Computed values

Formula; Space group; Functional; ΔEf [eV atom⁻¹]
tetragonal ordered NbMn2Ge0.5Si0.5; P4/mmm, No. 123; PBEsol; -0.24